alpha-ZrSi in Pnma; r2SCAN; E<sub>f</sub>: -1.0 eV atom⁻¹; vs lab value: formation enthalpy -37 kcal/mol (FeB type, 298 K)